First-principles data

NaAg4Cl5 in I4/mmm / PET-MAD-S 1.6+D3(BJ) (machine-learned potential) / formation energy: -1.0 eV per atom
MgCu2SiSTe3 in Cm / mBEEF / hole mass (harmonic mean over directions): 0.392 m_e